{"formula": "β-Sn2P2O7", "sg": "P-1", "case": "electrons", "xc": "HSE06+SOC", "Seebeck coefficient (1e+21 cm⁻³ doping, 600 K) [μV/K]": -25}